At the ωB97M-V/SMD//B3LYP-D4 with no outer waters level, [Bi(H3SiO4)(H2O)7]2+ (solvent: water) (dodecahedral, singlet, ligand bound by 1 O, protonated at O ×3; ligand, in any protonation state: silicate) shows a Bi partial atomic charge (IAO) of 1.81 e, a total IAO charge on coordinated H3SiO4 of -0.55 e, an average IAO charge per water ligand of 0.11 e and a max q_IAO(H) of 0.431 e.
At the ωB97M-V/SMD//B3LYP-D4 with no outer waters level, [Bi(C2H3N3)(OH)(H2O)4]2+ (solvent: water) (pentagonal pyramidal, singlet, ligand bound by 1 ring N, protonated at ring N; ligand, in any protonation state: 1,2,4-triazole) shows a Bi partial atomic charge (IAO) of 1.77 e, an intrinsic atomic orbital charge on the 1,2,4-triazole ligand of 0.29 e, an average IAO charge per water ligand of 0.12 e, a net charge of the coordinated OH group in the intrinsic atomic orbital basis of -0.53 e and a max q_IAO(H) of 0.433 e.
According to ωB97M-V/SMD//B3LYP-D4 with no outer waters, the aqueous species BiF4(H2O)⁻ (spin singlet, distorted square-pyramidal coordination) has a Bi partial atomic charge (IAO) of 1.86 e, an average F ligand charge (IAO) of -0.74 e, an IAO-derived charge of the aquo ligand of 0.09 e and a max q_IAO(H) of 0.423 e.
According to ωB97M-V/SMD//B3LYP-D4 with no outer waters, [Bi(H2PO4)(H2O)7]2+ (solvent: water) (square antiprismatic, singlet, ligand bound by 1 phosphoryl O, protonated at phosphoryl O ×2; ligand, in any protonation state: phosphate) has a Bi partial atomic charge (IAO) of 1.83 e, a total IAO charge on coordinated H2PO4 of -0.66 e, an average IAO charge per water ligand of 0.12 e and a max q_IAO(H) of 0.441 e.
According to ωB97M-V/SMD//B3LYP-D4 with no outer waters, [BiF(H2O)7]2+ (solvent: water) (triangular dodecahedral, 2S+1 = 1) has a Bi partial atomic charge (IAO) of 1.85 e, an IAO partial charge on coordinated F of -0.70 e, an average IAO charge per water ligand of 0.12 e and a max q_IAO(H) of 0.433 e.
At the ωB97M-V/SMD//B3LYP-D4 with no outer waters level, aqueous [BiF(OH)(H2O)3]⁺ (distorted square pyramidal, singlet) shows a Bi partial atomic charge (IAO) of 1.84 e, an IAO partial charge on coordinated F of -0.70 e, an average IAO charge per water ligand of 0.13 e, a net charge of the coordinated OH group in the intrinsic atomic orbital basis of -0.54 e and a max q_IAO(H) of 0.437 e.